DFT results

Hf2Nb2C3 (C2/m), (31-1) surface
functional: r2SCAN
work function: 3.80 eV

Ag2CuAsS4 (I-4)
functional: r²SCAN+rVV10
density ρ: 4.85 g/cm³
energy relative to competing phases: 22 meV/atom
energy of cohesion: 3.40 eV/atom

NaBC (P6_3/mmc)
functional: r2SCAN
cell volume per atom: 9.4 A^3/atom

Hg5SeS4 (P3m1)
functional: r²SCAN+rVV10
E_form: -0.20 eV/atom

Zr4NiZn intermetallic (I422), (111) surface plane, spin-paired calculation
functional: r2SCAN
work function: 3.65 eV

KCl (potassium chloride)
functional: r²SCAN+rVV10
modulus of elasticity in shear: 11 GPa
elastic modulus (E): 28 GPa
experiment: shear modulus 10.2 GPa (polycrystal, 99% dense), Young's modulus 24.1 GPa

CePdAs (cerium palladium arsenide) (P6_3/mmc)
functional: r²SCAN+rVV10
remark: the magnetic order is undecided
maximum local moment m_max: 1.00 μ_B
μ_0M: 0.18 T
absolute DOS spin polarization at E_F: 79 %
energetic preference for ferromagnetism over the lowest-lying alternative ordering: 1 meV per magnetic atom

Nb2CuSi2 (Immm), (112) surface
functional: the study of adsorption in HSE06+D4 (starting from r²SCAN's structures)
E_ads(O) from HSE06+D4: -1.572 eV